Within r2SCAN+rVV10 on rescaled PBEsol geometries, the open step along [11-2] on the (111) surface of Cu [Fm-3m] (unreconstructed, one layer high, from the vicinal (243) surface with terraces 7.6 Å wide) (remark: this method missed its lab check) is found to have a ledge formation energy per edge repeat unit of 636 meV and a formation energy per unit length of step edge of 145.3 meV/Å.
The reaction [C4H11N]* + MoO2Cl2 → [C4H11N]·MoO2Cl2 at a full inhibitor layer of butylamine (bound by BuNH2 → C4H11N*; 1.7 per nm²), less one molecule per cell, on amorphous Si3N4 surface with 4.3 NH2 nm⁻² and 4.3 NH nm⁻² (10 Pa gas pressure, 1.16 nm² cell) was studied in transition-state theory on r2SCAN+rVV10 (remark: not checked against measurements; its edge-sharing tetrahedra may be unusually reactive; one patch of a glass that a learned potential made; the reference layer relaxed to a lower form; the slab has a lower form; with estimated vibrations), where its lg(A/s⁻¹) for the forward reaction of the adsorbed reactant, T = 400 °C equals 13.2 and its log k (base 10, k in s⁻¹) for the surface reaction from the adsorbed state at 400 °C equals -2.5.
Within unimolecular rate theory on PBE0-D3(BJ), gaseous RuF5 (10 Pa partial pressure, N2 buffer gas at 100 Pa) (remark: the same calculation in ωB97M-V missed its lab check on main-group rates; the vapour is mostly oligomers, which may decompose faster; faster routes may be missing) is found to have an upper bound on the total one-step unimolecular decomposition rate through monomers, as log10(k/s⁻¹), at 100 °C of -22.4, an upper bound on the total one-step unimolecular decomposition rate through monomers, as log10(k/s⁻¹), at 200 °C of -12.6, an upper bound on the total one-step unimolecular decomposition rate through monomers, as log10(k/s⁻¹), at 300 °C of -6.6, an upper bound on the total one-step unimolecular decomposition rate through monomers, as log10(k/s⁻¹), at 400 °C of -3.2 and a temperature at which an upper bound on the total one-step unimolecular decomposition rate by way of monomers reaches 0.01 s⁻¹ of 455 °C.
Within LAK on r2SCAN geometries, a Ga atom (bonded to 4 O; 3.78 Å from the defect) at an O vacancy holding one H (charge -1; as H on metal; the missing O was bonded to 1 In, 2 Ga and 1 Zn; nearest metals Zn at 1.6 Å, In at 2.0 Å, Ga at 2.3 Å, In at 3.2 Å and Ga at 3.4 Å) in amorphous InGaZnO4 with a low mass density of 5.24 g cm⁻³ (remark: such values missed their lab check; a learned potential made the glass; it may ionize in a larger cell; metals trap two of the electrons, and in HSE06 such forms are almost never as stable as charge +1) is found to have a NQCC C_Q for Ga-71 of 13.7 MHz.
Within scalar-relativistic Hartree-Fock, an isolated pair of neutral Li and Kr atoms (lowest electronic state found, head-on collision, by centre-of-mass energy) (remark: not checked against measurements) is found to have a classical turning point at 1 eV of 2.023 angstrom, a classical turning point at 3 eV of 1.692 angstrom, a classical turning point at 10 eV of 1.360 angstrom, a classical turning point at 30 eV of 1.048 angstrom, a classical turning point at 100 eV of 0.713 angstrom and a classical turning point at 300 eV of 0.4897 angstrom.
Within binary-encounter-Bethe (BEB) theory on Hartree-Fock orbitals with an ωB97M-V threshold, gaseous GeH3(NEt2) (name: (diethylamino)germane) (remark: not checked against measurements) is found to have a total electron-impact ionization cross section at 10 eV of 0.371 Å², a total electron-impact ionization cross section at 12 eV of 0.732 Å², a total electron-impact ionization cross section at 15 eV of 2.23 Å², a total electron-impact ionization cross section at 20 eV of 6.05 Å², a total electron-impact ionization cross section at 30 eV of 11.8 Å² and a total electron-impact ionization cross section at 50 eV of 16.4 Å².
PH3 adsorbed on the clean Si-Co-Si-terminated CoSi2(111) surface (molecularly adsorbed at 0.91 per nm²) was studied in r2SCAN+rVV10, where its shortest P_ads–Co_surf bond distance equals 2.15 angstrom and its maximum change in P–H bond length upon adsorption equals -0.003 angstrom.
Within r2SCAN+rVV10, the polar Pca2₁ phase of HfO2 with 3.12 cat.% Ba and 6.25 cat.% Nb (zero stress, one Hf29Nb2BaO64 special quasirandom structure (SQS)) (remark: not checked against measurements) is found to have a lattice parameter a of 5.250 angstrom, a b-axis lattice parameter of 5.038 angstrom and a c-axis lattice constant of 5.065 angstrom.
Within transition-state theory on rev-vdW-DF2//r2SCAN+rVV10, the reaction PH3 → PH2* + H* (opening one of the surface's Si-Si bonds) on Si(100)-(2×1):Cl with one Cl per dimer atom (10 Pa gas pressure, 1.18 nm² cell) (remark: this method missed its lab check on sticking probabilities; the product can fall back, so it assumes a further step that takes 1 s; with estimated vibrations) is found to have a log₁₀ of the net reaction rate per surface site (s⁻¹) at 150 °C, side reactions ignored of -18.8, a log₁₀ of the net reaction rate per surface site (s⁻¹) at 250 °C, side reactions ignored of -17.5, a log₁₀ of the net reaction rate per surface site (s⁻¹) at 350 °C, side reactions ignored of -16.8 and a log₁₀ of the net reaction rate per surface site (s⁻¹) at 450 °C, side reactions ignored of -16.2.
Interstitial F next to interstitial F in wurtzite GaN [P63mc] (charge -2, atom: Ga with 2 F at 1.91 Å and 3 N at 1.96 to 1.97 Å, 1.9 Å from the defect) was studied in r2SCAN ΔSCF (remark: such values missed their lab check, which had only other elements), where its Ga 2p BE shift vs. pristine crystal equals -0.45 eV, its initial-state contribution to the Ga 2p core-level shift relative to the perfect crystal equals -0.68 eV and its final-state term of the Ga 2p CLS (referenced to the defect-free bulk) equals 0.23 eV.
Within HSE06-D3(BJ)//r2SCAN+rVV10, the etch step (*O)3Si(CH3) + H2O(g) → (*O)3Si(OH) + CH4(g) (H2O replacing CH3) on a-SiO2 surface at a coverage of 4.1 Si-CH3 nm⁻² (initial coordination shell of the reacting Si: 3 O at 1.62, 1.64 and 1.67 Å plus 1 C at 1.85 Å, scissile bond 1.85 Å, supercell area 1.45 nm²) (remark: not checked against measurements; may include the release of crowding strain; one patch of a glass that a learned potential made; one site of one small amorphous model) is found to have a reaction energy from separated reactants to separated products of -1.13 eV, a relative energy of the adsorbed product state (separated reactants = 0) of -1.37 eV and a desorption energy of the gas-phase product of 0.24 eV.
Within scalar-relativistic ωB97M-V, the silicon–lanthanum neutral-atom pair in isolation (lowest state found, E(AB) − E(A) − E(B)) (remark: not checked against measurements) is found to have an E_int at R = 2 Å of -0.766 eV and an E_int at R = 2.2 Å of -2.278 eV.
Within optB88-vdW//r2SCAN+rVV10, the reaction Hf(OtBu)4 → C16H35HfO4* + H* (by C-H scission; Hf(OtBu)4 = tetrakis(tert-butoxo)hafnium) at a full inhibitor layer of butanethiol (bound by BuSH → C4H9S* + ½ H2; 5.7 per nm²) on Ru (0001), bare (simulation cell cross-section 1.57 nm²) (remark: not checked against measurements; from a constrained structure, not a true saddle; the inhibitors move aside, over an unknown barrier) is found to have an ETS relative to the separated reactants of 4.00 eV, an energy barrier with respect to the adsorbed state of 5.08 eV and a transition-state energy difference between the inhibited and uninhibited surfaces (inhibited − uninhibited, each at its best site) of 5.72 eV.
A C_i-P_Si pair in 4H-SiC (4H polytype, charge 0, Cs symmetry, local vibrational mode: the 2nd highest of 4, shared by the defect's C and P) was studied in DFT (r2SCAN) (remark: may lie within the host's longitudinal optical band), where its Δω_harm (¹²C→¹³C at defect C) equals -15.9 cm^-1 and its harmonic isotope shift ν(¹³C) − ν(¹²C) for one C neighbor 1.40 Å from the defect's C equals -11.6 cm^-1.
Within r2SCAN+rVV10 with HSE06 band edges, K_W in 2H-WS2 (under the most favourable growth conditions for the dopant, Δμ_K = -2.6 eV and Δμ_W = -2.74 eV relative to the elemental phases) (remark: not converged with the cell's size; a lower state may be missing; not checked against measurements) is found to have an E_f(q = -2, EF = E_VBM) of 8.11 eV.
the first transition state in the aqueous cleavage of the Si-N bond of Si(NH2)3-NHBH2 (a cluster model of SiBN) by HF (3 further explicit waters, etchant at 1 mol/L, associative path; at this point: Si-F forms) was studied in ωB97M-V/SMD//B3LYP-D4, where its Si-N WBO (bond to leaving group) equals 0.70, its IAO partial charge of the central Si equals 1.76 e, its net atomic charge of the leaving N from IAO population analysis equals -0.95 e and its Wiberg bond index of the forming Si–F bond equals 0.12.
Within HSE06 on r2SCAN geometries, a Ga atom (bonded to 4 O; 3.27 Å from the defect) at interstitial H (charge +1; as a hydroxyl; nearest metals Zn at 2.3 Å, Ga at 2.4 Å, Ga at 2.8 Å, Zn at 3.0 Å and Zn at 3.1 Å) in amorphous gallium-zinc oxide (1:2 Ga:Zn) (remark: such values missed their lab check; a learned potential made the glass; includes a lasting rearrangement of the glass) is found to have a NQCC C_Q for Ga-71 of -21.3 MHz.
Within PBE0-D3(BJ)/SMD//B3LYP-D4, hydrolysis of Ge(SiH3)(OH)2–SiH3 (a cluster mimicking SiGe) at the Ge–Si bond promoted by HF(aq) (explicit solvation by 3 extra waters, 1 molar etchant, direct channel, not via an adduct) (remark: this method missed its lab check; ωB97M-V's barriers for Ge and SiGe are far above those from measured etch rates) is found to have an activation free energy at 25 °C (largest rise from the reactants or any earlier minimum) of 154.5 kJ mol⁻¹ and a log10 of the pseudo-first-order Eyring rate constant per bond in s⁻¹ at 25 °C and 1 mol/L etchant of -14.3.
the aqueous conversion of [Cu(NCS)(H2O)3] (tetrahedral, singlet, ligand bound by 1 N) to [Cu(NCS)(H2O)2] (T-shaped, singlet, ligand bound by 1 N) (balanced by liquid water; ligand, in any protonation state: thiocyanate) was studied in ωB97M-V/SMD//B3LYP-D4 with 12 explicit outer waters and a learned potential's vibrations (remark: not checked against measurements; unsure by about 10 kJ/mol), where its standard ΔG at 25 °C equals 7.0 kJ mol⁻¹.
Cl atom transfer from adsorbed SiClCH2CHCH2 to the Si-terminated NiSi2(111) surface, leaving SiCH2CHCH2* was studied in RPBE//rev-vdW-DF2, where its intrinsic activation energy of the surface step, from the adsorbed reactant equals 0.62 eV.
Within DFT (r2SCAN), Cr_i in rhombohedral NbLiO3 [#161] (remark: the guest may have taken a host atom's site) is found to have a QTAIM charge of the Cr atom with the defect in the +6 charge state of 2.29 e, a QTAIM charge of the Cr atom with the defect in the +5 charge state of 2.21 e, a QTAIM charge of the Cr atom with the defect in the +4 charge state of 2.09 e and a QTAIM charge of the Cr atom with the defect in the +3 charge state of 1.88 e.
Within B2GP-PLYP-D3(BJ)//ωB97X-D3(BJ), the gas-phase dissociative ionization e⁻ + Sb(NH2) → Sb⁺ + NH2 + 2 e⁻ (remark: not checked against measurements; a ground state's spin is unsure; an atom's spin-orbit lowering may be too small) is found to have an Eth (thermochemical, 0 K) of 10.93 eV.
gaseous AlMe(NHMe)⁺ (singlet, cation of: methyl(methylamido)aluminium) was studied in ωB97X-D3(BJ), where its center-to-ligand Al-C separation equals 1.907 angstrom, its d(Al–N) equals 1.717 angstrom and its angle subtended at Al by C and N equals 179 °.
the reaction RhH(PF3)2* → Rh(PF3)2* + H* on Si-terminated MnP-type RhSi(011) (axes b < a < c) was studied in rev-vdW-DF2 (remark: this method missed its lab check), where its intrinsic activation energy of the surface step, from the adsorbed reactant equals 0.39 eV.